First-principles data

compound & space group & system & method & volume [Å^3/atom] \\
\hline
In2 S1 Sn1 & I$\bar{4}$2d, tetragonal & ε$_{biax}$ = +3% in the (001) plane & MACE-MPA-0+D3(BJ) (machine-learned potential) & 31.0 \\
Mg2 Se2 Te1 Zn1 & Cmc2$_{1}$, orthorhombic & - & PET-MAD-S 1.6 (machine-learned potential) & 27.2 \\
C$_{16}$H$_{11}$ITe & P1, triclinic & - & r2SCAN+D3(BJ) & 12.0 \\
C$_{6}$H$_{10}$Cl$_{4}$N$_{4}$Ni & P$\bar{1}$, triclinic & - & r2SCAN+rVV10 & 11.8 \\
C2 Lu2 N4 O1 & C2/c, monoclinic & ε$_{biax}$ = -1.5% in the (001) plane & PBEsol & 10.8 \\
Al1 In1 Se3 & Cmc2$_{1}$, orthorhombic & ε$_{biax}$ = +1.5% in the (010) plane & PET-OMAD-S+D3(BJ) (machine-learned potential) & 24.5 \\
Pd2Si5GeP4 & P1 & -1.5% uniaxial strain along [010] & r2SCAN & 17.3 \\
Mn1 S8 Ti1 & P422, tetragonal & - & r2SCAN & 17.4 \\
xenon & Im$\bar{3}$m, cubic & at p = 2 GPa & PET-OMat-S+D3(BJ) (machine-learned potential) & 44.6 \\
ordered CaCd$_{0.5}$Zn$_{0.5}$Se$_{2}$ & Fmm2, orthorhombic & - & BEEF-vdW & 31.6 \\
As1 Ni1 Zr1 & Cmcm, orthorhombic & ε$_{biax}$ = +1.6% in the (001) plane & rev-vdW-DF2 & 17.0 \\
Co1 Rh4 Ru3 & Amm2, orthorhombic & - & r2SCAN & 13.4 \\
ordered Hf$_{0.75}$Ti$_{0.25}$SSe & P$\bar{3}$m1, trigonal & - & r2SCAN+D3(BJ) & 22.9 \\
sodium aluminum tungstate & P$\bar{3}$m1, trigonal & - & AM05 & 14.5 \\
Ba2 La1 O6 Ta1 & P2$_{1}$/c, monoclinic & ε$_{biax}$ = +2.4% in the (010) plane & HSE06 & 16.5 \\
Ga1 Ir7 & Fm$\bar{3}$m, cubic & - & PBEsol & 14.0 \\
Ga2 In1 Se2 Te1 & P3m1, trigonal & at p = 0.5 GPa & r2SCAN+D3(BJ) & 27.6 \\
Ca1 H6 Ir1 Na1 & P4/nmm, tetragonal & - & LDA & 9.9 \\
xenon difluoride & I4/mmm, tetragonal & uniaxial strain ∥ [001]: -0.75% & LDA & 18.4 \\
NaPbRhH6 & F-43m & - & SCAN & 11.1 \\
Cr6 Ga1 P1 & Pm$\bar{3}$, cubic & - & r2SCAN & 11.3 \\
Cr1 Ni9 Rh2 & P4/mmm, tetragonal & - & r2SCAN & 11.4 \\
Bi1 Cu3 O6 & Cmmm, orthorhombic & - & r2SCAN & 11.2 \\
Mo3 Se7 Ta1 Te1 & P3m1, trigonal & - & r2SCAN+D3(BJ) & 21.4 \\